Simulation summary

Compound & Theory & Remark & Upper bound on log10(k∞/s⁻¹) at 200 °C & Upper bound on log10(k∞/s⁻¹) at 300 °C & Upper bound on log10(k∞/s⁻¹) at 400 °C \\
\hline
gas-phase reaction GaCl2(OH) → GaCl(OH) + Cl & a collision-limit estimate on ωB97M(2)//PBE0-D3(BJ) & not checked against measurements & -28.3 & -20.5 & -15.0 \\